Calculated properties

Q: What does WC give for monoclinic PtRu2NiGe4 [#6]?
A: The calculated band gap Eg is 0.00 eV.

Q: What does HSE06+D3(BJ) give for trigonal VWS3Se [#156] (at 6 GPa)?
A: The calculated band gap Eg is 0.00 eV.

Task: estimate the DFT-LDA result for tetragonal WIn2OF5 [#107].
Answer: calculated band gap Eg 0.00 eV

Q: What does r2SCAN+D3(BJ) give for CaSn2Cd3O6 [P4mm] (on the lattice of CaSn2Zn3O6)?
A: The calculated band gap Eg is 0.00 eV.

Task: estimate the vdW-DF3-opt1 result for V2GaC [P63/mmc] (+2.4% biaxial strain in the (10-10) plane).
Answer: calculated band gap Eg 0.00 eV

Q: What does hybrid DFT (HSE06) give for tetragonal MnLi2SiTe4 [#121] (on the lattice of MgLi2SiTe4)?
A: The calculated band gap Eg is 1.70 eV.

Q: What does DFT (r2SCAN) give for tetragonal TiCr2Ga5 [#139] (remark: not the ground state)?
A: The calculated band gap Eg is 0.00 eV.

Task: estimate the DFT (PBEsol) result for tetragonal La2NiSnO6 [#123] (at 1.5 GPa).
Answer: calculated band gap Eg 0.00 eV

Q: What does DFT (PBEsol) give for Mg2Zn3S2O3 [P1]?
A: The calculated band gap Eg is 1.63 eV.

Q: What does HSEsol give for Mg3Sc2O6 [R3m]?
A: The calculated band gap Eg is 4.14 eV.

Task: estimate the rMS-RPBEl result for orthorhombic HfMoZr2Si4 [#47] (on the lattice of HfMoW2Si4).
Answer: calculated band gap Eg 0.00 eV

Q: What does GAM give for monoclinic Ba2Cu2Cd2O5 [#12]?
A: The calculated band gap Eg is 0.52 eV.

Q: What does hybrid DFT (HSE06) give for tetragonal Sr2TeSe2 [#139] (at 3 GPa)?
A: The calculated band gap Eg is 1.56 eV.

Q: What does hybrid DFT (HSE06) give for Sc3Au2Zn2In2 [Cm]?
A: The calculated band gap Eg is 0.00 eV.

Task: estimate the DFT (r2SCAN) result for triclinic Sn6H16O4P2 [#2].
Answer: calculated band gap Eg 2.99 eV

Q: What does DFT (r2SCAN) give for trigonal AgCuCl6 [#149]?
A: The calculated band gap Eg is 0.00 eV.

Q: What does PBEsol+D3(BJ) give for monoclinic TeAsI [#12]?
A: The calculated band gap Eg is 0.41 eV.

Q: What does DFT-LDA give for trigonal Pb5ZnSTe5 [#156]?
A: The calculated band gap Eg is 0.20 eV.

Q: What does DFT (r2SCAN) give for tetragonal Ti4W5 [#139] (+3.6% uniaxial strain along [100])?
A: The calculated band gap Eg is 0.00 eV.

Q: What does DFT (r2SCAN) give for hexagonal Hf6CoS2 [#189]?
A: The calculated band gap Eg is 0.00 eV.

Q: What does hybrid DFT (HSE06) give for monoclinic MnNi8Cu2 [#12]?
A: The calculated band gap Eg is 0.00 eV.

Q: What does HISS give for Mg3RuPd2InGa2 [Amm2]?
A: The calculated band gap Eg is 0.00 eV.

When SrS (Fm-3m) is measured, the band gap is 4.3 eV (rock salt, indirect).
Q: What does DFT-LDA give for B1 strontium sulphide?
A: The calculated band gap Eg is 2.30 eV.

Q: What does DFT (r2SCAN) give for triclinic Au2Pd4Sn3 [#2]?
A: The calculated band gap Eg is 0.00 eV.